Crystal; System; Method; Effective coordination number of Zr; Mean bond length of Zr [Å]; Effective coordination number of O; Mean bond length of O [Å]
ZrO2 in the polar orthorhombic Pca2_1 phase; on a (001) polar-phase template at -1% epitaxial strain, each phase in its own minimum-energy orientation; r2SCAN+rVV10; 6.8; 2.139; 3.4; 2.137